DFT results

Crystal  Symmetry  Functional  Remark  Calculated band gap Eg [eV]
Ba4IrO6  R-3c  HSEsol  -  1.09
tetragonal TiMnSe₈  P422  PBEsol+DMFT  -  0.00
cubic NpAl₃  Pm3̄m  SCAN+rVV10  not the ground state  0.00
rhombohedral Ag₃NbSeTe₃  R3m  DFT (PBEsol)  -  0.95